Simulation summary

HSE06 gives Mg3Sn3Se2Te4 (C2/m) (+2% uniaxial strain along [001]) a lattice constant a of 18.53 Å, a lattice constant b of 4.258 Å, a lattice constant c of 8.811 Å, a density of 5.405 g/cm³, a mean distance to the nearest neighbour of 2.896 Å and a shortest distance from Te to its first shell of neighbours of 2.932 Å. r²SCAN gives Fe7Co5PtNi (P4mm) (at 5 GPa) a lattice constant a of 2.804 Å, a lattice constant c of 20.45 Å, a density of 9.698 g/cm³, a mean distance to the nearest neighbour of 2.445 Å, a shortest distance from Co to its first shell of neighbours of 2.417 Å and a longest distance from Co to its first shell of neighbours of 2.835 Å.